Formula  Case  Theory  Remark  ¹⁷O NMR quadrupolar coupling parameter C_Q [MHz]
amorphous InGaZnO4 of low density (5.53 g/cm³)  O atom (bonded to 3 In; 2.01 Å from the defect) at interstitial H (charge -1; as a hydroxyl; nearest metals Zn at 2.4 Å, Zn at 2.6 Å, In at 2.8 Å, Zn at 3.2 Å and In at 3.3 Å)  HSE06 on r2SCAN geometries  such values missed their lab check; a learned potential made the glass; metals trap two of the electrons, and in HSE06 such forms are almost never as stable as charge +1  4.78